Calculated properties

Formula; Space group; Method; Energy of formation [eV/atom]; measured
Ag₂Ga₅Zn₅; C2/m, monoclinic; r2SCAN meta-GGA; 0.08; -
Co₂IrNiSe₈; P2/m, monoclinic; r2SCAN meta-GGA; -0.34; -
KO2; Immm; r2SCAN meta-GGA; -0.95; KO2 (tetragonal, I4/mmm): formation enthalpy -284.5 kJ/mol (298 K)
trigonal weberite CrF₇MnNa₂; -; r2SCAN+U; -3.03; -
ordered YGe₀.₅Si₀.₅; P2₁/m, monoclinic; r2SCAN meta-GGA; -0.93; -
YZn₆Zr₅; Immm, orthorhombic; r2SCAN meta-GGA; -0.30; -
BaMn₂CmO₅; P4/mmm, tetragonal; r2SCAN+U; -2.75; -
Mg4PdAu5; C2/m; r2SCAN meta-GGA; -0.55; -
BaGe₃; P6₃/mmc, hexagonal; r2SCAN meta-GGA; -0.39; -
CrSe₂Sn; R3̄m, rhombohedral; r2SCAN meta-GGA; -0.55; -
Ga₂Mg₇Pd₂; C2/m, monoclinic; r2SCAN meta-GGA; -0.38; -
Ba2HgTeO6; C2/m; r2SCAN meta-GGA; -1.93; -